Computed values

Crystal; Space group; Case; Functional; Averaged surface energy E_surf [J/m^2]; Isotropic part of the mean tensile surface stress [N/m]
plutonium sesquicarbide(1 0 0) surface; I-43d; terminated by 4 C, with Pu2C beneath and, on the other side, Pu2C-terminated, with Pu2C beneath; DFT-r2SCAN; 1.48; 0.4